Formula	Case	Method	Remark	Enthalpy of mixing from the two-dimensional end members MoTe2 and MoSe2 of the same structure type [meV per atom]
Mo3Se5Te	2D slab	PET-OMat-S (machine-learned potential)	doubtful: the cell and its end members may not have kept one structure	5.052
Mo3Se2Te4	2D slab	PET-OMAD-S (machine-learned potential)	doubtful: the cell and its end members may not have kept one structure	2.308